Simulation summary

crystal; symmetry; case; method; remark; ⁶⁹Ga isotropic hyperfine coupling [MHz]; axial hyperfine coupling constant b of ⁶⁹Ga (with A∥ = a + 2b) [MHz]
beta-Ga2O3; C2/m; lithium at an interstitial site next to substitutional zinc on the gallium site, charge +1, spin 1/2, on the Ga site with 4 O at a mean 1.84 Å, about C1 symmetry, nucleus: Ga with 4 O at 1.81 to 1.90 Å, 1.9 Å from the atom with the most spin; r2SCAN on HSE06 geometries; "the isotropic part lacks core polarization; in a test radical the isotropic part was over 25% off the all-electron value"; -60.1; -1.07
wurtzite GaN; P63mc; Ru on Ga's site, charge +2, spin 1/2, about Cs symmetry, nucleus: Ga with 4 N at 1.92 to 2.03 Å, 3.2 Å from the atom with the most spin, mean of 2 alike; r2SCAN on HSE06 geometries; "the isotropic part lacks core polarization; in a test radical the isotropic part was over 25% off the all-electron value"; 7.90; 2.00